Simulation summary

At the PBEsol level, Mg3CdSe4 in P-43m shows a calculated band gap Eg of 1.8 eV.
At the PBEsol level, In2GeSiO7 in Cm (-0.8% biaxial strain in the (100) plane) shows a calculated band gap Eg of 2.5 eV.
According to PBE, Ca2AgSn in Amm2 (-1.6% uniaxial deformation along [001]) has a calculated band gap Eg of 0.0 eV.
At the PBE level, SrCd2O3 in Cmmm (in the unit cell of SrMn2O3) shows a calculated band gap Eg of 0.0 eV.
According to HSE06@PBE, Ga6AsN5 in P31m ((0001) in-plane biaxial strain of +0.8%) has a calculated band gap Eg of 1.7 eV.
At the HSE06+D3(BJ) level, CdSn5O6 in Cm (-0.75% uniaxial strain along [100]) shows a calculated band gap Eg of 1.0 eV.
At the mBJ level, ferroelectric LiNbO3 in R3c (started as R3c) shows a calculated band gap Eg of 4.2 eV. In the lab, it shows a band gap of 4.0 eV (approximate).
At the PBEsol level, a 2D slab of MnCoSSe shows a calculated band gap Eg of 0.0 eV.
At the optB88-vdW level, ordered SnS0.375Se0.375Te0.25 in Pm (-1.5% uniaxial deformation along [100]) (remark: doubtful: the k-points may have missed a band edge, or a crossing of bands) shows a calculated band gap Eg of 0.6 eV.
According to PBE+D3(BJ), AuAlNBr in R3m has a calculated band gap Eg of 0.0 eV.
At the r2SCAN level, Pb3ZrTi2O9 in Pmm2 ((001) in-plane biaxial strain of +2%) shows a calculated band gap Eg of 2.5 eV.
According to r²SCAN0, Sc2BiAlO6 in P-6m2 has a calculated band gap Eg of 3.7 eV.
At the SCAN level, ZrNbN2 in P-6m2 (+1.2% uniaxial strain along [11-20]) shows a calculated band gap Eg of 0.0 eV.
According to LDA (VWN), Hf2ZrMoC4 in C2/m (+4.5% shear strain between [100] and [010]) has a calculated band gap Eg of 0.0 eV.
According to SCAN, YSc2N3 in P4/mmm ((100) in-plane biaxial strain of +1.5%) has a calculated band gap Eg of 0.3 eV.
According to SCAN, ordered Si0.5Sn0.5 in Pm-3m has a calculated band gap Eg of 0.0 eV.
According to GW (G0W0 from PBEsol), ordered AlP0.75As0.25 in P-4m2 has a calculated band gap Eg of 2.1 eV.
At the SCAN level, InGaNAs in P3m1 shows a calculated band gap Eg of 0.0 eV.
At the HSE06 level, ScBi2AlO6 in R3 ((0001) in-plane biaxial strain of +3%) shows a calculated band gap Eg of 4.2 eV.
At the LDA level, CoRu in R-3m (in the unit cell of CoFe) shows a calculated band gap Eg of 0.0 eV.
At the GFN1-xTB (tight binding) level, β-Si3N4 in P63/m (P63/m starting geometry) shows a calculated band gap Eg of 4.9 eV. In experiments on Si3N4 (amorphous), the band gap is 5.0 eV (approximate value).
At the r2SCAN level, Cr3PdN in Pm-3m (remark: doubtful) shows a calculated band gap Eg of 0.0 eV.
At the HSE06@PBE level, double perovskite Sr2AlSbO6 (+1.5% uniaxial deformation along [110]) shows a calculated band gap Eg of 3.5 eV.
At the PBE level, In3BAs4 in R3m shows a calculated band gap Eg of 0.0 eV.